Simulation summary

Crystal  Space group  System  Method  Remark  Ionization energy [eV]  lab value
copper mercury gallium selenide CuHg2GaSe4  I-42m  (001) facet  r2SCAN+rVV10  -  5.00  -
strontium terbium selenide SrTb2Se4  Pnma  (100) facet  r2SCAN  4f levels left out  5.07  -
cesium dysprosium cadmium selenide CsDyCdSe3  Cmcm  (010) facet  r2SCAN+rVV10  4f levels left out  3.13  -
N8Si5Sr2  Pmn21  (100) facet  r2SCAN  -  5.41  -
potassium carbide K2C2  I41/acd  (112) facet  r2SCAN+rVV10  -  3.54  -
Ag2GeHgS4  Pc  (010) facet  r2SCAN+rVV10  -  5.94  -
ZnGa2GeN4  I-42m  (102) surface  r2SCAN+rVV10  -  5.61  -
α-As2Cu3O8  P21/c  (010) facet  r2SCAN  -  6.82  -
barium calcium titanium oxide BaCaTi2O6  Amm2  (010) facet  r2SCAN  -  6.21  -
ClGaTe  Pnnm  (010) facet  r2SCAN+rVV10  -  6.78  -
smithsonite (CO3Zn)  R-3c  (10-14) facet  r2SCAN  -  7.00  -
Ca3Ga2O6  P21/c  (100) surface  r2SCAN  -  4.18  -
MgCd2ZnSe4  I-42m  (102) surface  r2SCAN+rVV10  -  6.11  -
mercury indium selenide HgIn4Se3  Pmn21  (010) facet  r2SCAN  -  4.16  -
cesium copper sulfide CsCuS4  P212121  (001) facet  r2SCAN  -  3.90  -
trigonal Ge2Sb2Te5  -  (0001) facet  r2SCAN+rVV10  -  4.94  -
chalcopyrite As2MgSn  I-42d  (110) facet  r2SCAN  -  5.42  -
BaGe2P2  P42mc  (100) facet  r2SCAN  -  2.40  -
CaCu2S2  P-3m1  (10-11) surface  r2SCAN  -  3.92  -
Mo2O11P3  C2  (100) facet  r2SCAN+U  -  6.06  -
SiO2  P6222  (11-20) surface  r2SCAN  -  8.13  SiO2 (amorphous): ionisation energy 9.4 eV
As2BeSi  Pna21  (120) facet  r2SCAN+rVV10  -  5.20  -
barium telluride BaTe2  I4/mcm  (112) facet  r2SCAN+rVV10  -  3.99  -
Cu2MgSe4Si  I-42m  (001) facet  r2SCAN  -  4.98  -
strontium magnesium tungsten oxide Sr2MgWO6  P21/c  (11-3) facet  r2SCAN  -  6.02  -
Al3Cu4GaO32S8  C2/m  (20-1) facet  r2SCAN  -  5.46  -
calcium tin fluoride CaSn2F6  P-1  (001) facet  r2SCAN+rVV10  -  5.86  -
barium hafnium sulfide Ba6Hf5S16  I4/mmm  (001) facet  r2SCAN+rVV10  -  4.28  -
lanthanum zirconium oxide La2ZrO5  Pnma  (210) facet  r2SCAN  -  5.95  -
As2Ba2Ge  P21/c  (11-1) facet  r2SCAN+rVV10  -  3.09  -
CuGeO3  P-1  (001) facet  r2SCAN+U+rVV10  -  7.02  -
B3 BeTe  -  (110) facet  r2SCAN+rVV10  -  5.48  -